When hexagonal Ta2N (tantalum heminitride) (P63/mmc, No. 194) (at the lattice parameters of Re2N) is calculated with LDA (VWN), the density of states within about 0.2 eV of the Fermi level is 0.446 states/eV per atom.

We ran DFT-PBE on VO2 (Pnma) and found that its density is 2.859 g/cm³, its mean distance to the nearest neighbour is 1.799 Å, its lattice constant a is 5.927 Å, its lattice constant b is 3.845 Å, its lattice constant c is 8.456 Å and its shortest distance from V to another atom is 1.762 Å. As measured, VO2 (P21/c) has a density of 4.65 g/cm³ (specific gravity).